Al vacancy near the interface of SiO2 on the polar faces of Al0.25Ga0.75N, 3.1 Å into the Al0.25Ga0.75N from interface 1, the metal face, (0001), of Al0.25Ga0.75N against SiO2, at a site bonded to 4 N; hybrid DFT (HSE06) (remark: one site in one model; this method missed its lab check); isotropic N-14 hyperfine coupling constant of the atom with the largest spin density, charge state -2: 37.4 MHz
interstitial O near the interface of Al2O3 on Al0.25Ga0.75N(0001), 5.9 Å into the Al0.25Ga0.75N from interface 1, the Ga face, (0001), of Al0.25Ga0.75N against Al2O3, bonded to 1 Al + 3 Ga at charge +2, bonded to 1 Al + 2 Ga at charge -2; hybrid DFT (HSE06) (remark: one site in one model; this method missed its lab check); isotropic N-14 hyperfine coupling constant of the atom with the largest spin density, charge state -1: 33.0 MHz
an Al vacancy near the interface of pseudomorphic Al0.5Ga0.5N on GaN(0001), 1.0 Å into the Al0.5Ga0.5N from interface 2, the N face, (000-1), of GaN against Al0.5Ga0.5N, at a site bonded to 4 N; hybrid DFT (HSE06) (remark: one site in one model; this method missed its lab check); isotropic N-14 hyperfine coupling constant of the atom with the largest spin density, charge state 0: 11.5 MHz
near-interface V_Ga at Al2SiO5/GaN(0001), 4.1 Å into the GaN from interface 2, the N face, (000-1), of GaN against Al2SiO5, at a site bonded to 4 N; hybrid DFT (HSE06) (remark: one site in one model; this method missed its lab check); isotropic N-14 hyperfine coupling constant of the atom with the largest spin density, charge state -2: 37.1 MHz
N_O defect near the interface between amorphous Al2O3 and the amorphous InGaZn4O7 beneath it, 0.3 Å into the amorphous Al2O3 from interface 1, at a site bonded to 1 Al + 1 Ga + 2 Zn; hybrid DFT (HSE06) (remark: one site in one model; this method missed its lab check); isotropic N-14 hyperfine coupling constant of the atom with the largest spin density, charge state +4: 51.4 MHz
N_O defect near the interface between amorphous HfO2 and the amorphous InGa3Zn2O8 beneath it, 1.5 Å into the amorphous InGa3Zn2O8 from interface 1, at a site bonded to 2 Ga + 1 Hf; hybrid DFT (HSE06) (remark: one site in one model; this method missed its lab check); isotropic N-14 hyperfine coupling constant of the atom with the largest spin density, charge state +3: 14.6 MHz
N_O defect near the interface between amorphous HfO2 and the amorphous InGaZn4O7 beneath it, 1.9 Å into the amorphous InGaZn4O7 from interface 2, at a site bonded to 1 Ga + 1 In + 2 Zn; hybrid DFT (HSE06) (remark: one site in one model; this method missed its lab check); isotropic N-14 hyperfine coupling constant of the atom with the largest spin density, charge state +2: 35.8 MHz